Task: estimate the PBEsol result for rhombohedral H2 Hf1 Te1 (No. 160).
Answer: formation enthalpy -0.60 eV atom⁻¹

Task: estimate the vdW-DF-cx result for tetragonal Sb2 Ti1 (No. 129).
Answer: formation enthalpy -0.28 eV atom⁻¹

Q: What does r2SCAN give for monoclinic Na2 Rb1 S3 Sb1 Se1 (No. 8)?
A: The formation enthalpy is -1.01 eV atom⁻¹.

Task: estimate the LDA result for cubic Ag1 Ba2 Sb1 (No. 225).
Answer: formation enthalpy -0.75 eV atom⁻¹

Q: What does SCAN+rVV10 give for tetragonal As1 F5 Rb2 (No. 107)?
A: The formation enthalpy is -2.71 eV atom⁻¹.

Task: estimate the r2SCAN result for hexagonal C2 P1 Ti3 (No. 194).
Answer: formation enthalpy -1.14 eV atom⁻¹

Q: What does vdW-DF-cx give for orthorhombic Au1 Ca2 Zn2 (No. 71)?
A: The formation enthalpy is -0.45 eV atom⁻¹.

Task: estimate the HSE06 result for orthorhombic Al2 Ti1 (No. 63) (remark: doubtful: it includes the strain energy of another functional's geometry).
Answer: formation enthalpy -0.38 eV atom⁻¹

Task: estimate the PBEsol result for La2InSi (Fm-3m).
Answer: formation enthalpy -0.45 eV atom⁻¹

Q: What does r2SCAN+rVV10 give for cubic spinel Zn$_2$GeO$_4$?
A: The formation enthalpy is -1.77 eV atom⁻¹.

Task: estimate the LAK result for rhombohedral Au1 S2 Sc1 (No. 166) (remark: doubtful: it includes the strain energy of another functional's geometry).
Answer: formation enthalpy -1.50 eV atom⁻¹

Q: What does HSE06 give for hexagonal Au2 Ge1 Si1 Zn4 (No. 187)?
A: The formation enthalpy is 0.16 eV atom⁻¹.

Q: What does PET-OMAD-S (machine-learned potential) give for orthorhombic Ca3 Lu1 Rh6 Y2 (No. 65)?
A: The formation enthalpy is -0.57 eV atom⁻¹.

Task: estimate the LDA result for tetragonal Nb1 Pt3 (No. 123).
Answer: formation enthalpy -0.46 eV atom⁻¹

Task: estimate the r2SCAN result for triclinic Br1 Cl5 Cs1 In2 Y1 (No. 1).
Answer: formation enthalpy -1.87 eV atom⁻¹

Task: estimate the r2SCAN+D3(BJ)-ATM result for KCd2InTe3Se (Cm).
Answer: formation enthalpy -0.67 eV atom⁻¹

Task: estimate the r2SCAN+rVV10 result for rhombohedral Ni1 Si4 Ta1 (No. 166).
Answer: formation enthalpy -0.21 eV atom⁻¹

Q: What does r2SCAN+rVV10 give for tetragonal Ga1 In1 Zn2 (No. 123)?
A: The formation enthalpy is 0.14 eV atom⁻¹.

Q: What does r2SCAN give for orthorhombic Al1 Ga1 La1 Y1 (No. 38)?
A: The formation enthalpy is -0.59 eV atom⁻¹.

Task: estimate the r2SCAN result for tetragonal Br2 Cl4 Cs2 Se1 (No. 139).
Answer: formation enthalpy -1.32 eV atom⁻¹

Q: What does PET-OMAD-S (machine-learned potential) give for SrBaNH (R3m)?
A: The formation enthalpy is -0.63 eV atom⁻¹.

Q: What does MACE-MPA-0+D3(BJ) (machine-learned potential) give for tetragonal Ca5 O1 Se4 (No. 119)?
A: The formation enthalpy is -2.02 eV atom⁻¹.

Task: estimate the MACE-MPA-0 (machine-learned potential) result for tetragonal As1 Ge1 Mo1 (No. 129).
Answer: formation enthalpy -0.09 eV atom⁻¹

Task: estimate the PBEsol result for rhombohedral Ga1 O3 Sc1 (No. 148).
Answer: formation enthalpy -2.74 eV atom⁻¹